{"formula": "MnTiN2", "sg": "Pna21", "xc": "r2SCAN meta-GGA", "formation enthalpy [eV atom⁻¹]": -1.22}